DFT results

rhombohedral KLaTe2 (space group R-3m) | Boltzmann equation in r2SCAN | ratio of coherence conductivity κ_c to total lattice thermal conductivity κ_L at room temperature (BTE with the r2SCAN functional) 2.63 % | r2SCAN Boltzmann-transport lattice thermal conductivity anisotropy (highest/lowest direction) at room temperature 2.27 | r2SCAN phonon thermal conductivity κ_ph in the direction of poorest heat conduction at room temperature 1.42 W/(m K) | average relative linewidth ⟨Γ/ω⟩ at room temperature from the r2SCAN phonon Boltzmann equation 1.53 % | κ_l,avg (300 K, phonon BTE, r2SCAN) 2.62 W/(m K)
orthorhombic CaVO3 | harmonic phonons in HSE06 (with PBEsol+U's Born charges) | first moment of the normalized HSE06 phonon DOS 355 cm-1 | HSE06 zero-point energy 66.0 meV per atom | lowest phonon frequency at cell-doubling wavevectors (HSE06, negative if imaginary) 88 cm-1 | upper limit of the phonon spectrum calculated with HSE06 840 cm-1 | HSE06 rms displacement of O along one axis at 0 K 0.0559 Å | average force constant of oxygen (HSE06) 199 N/m
tetragonal BeCdGe2P4 (space group I-4) | r2SCAN+rVV10 | shear modulus μ 51 GPa | tensile modulus 128 GPa
trigonal TiCo3Ga2 (space group P-3m1), (10-12) slab | DFT (r2SCAN) | surface energy per unit area 2.25 J/m^2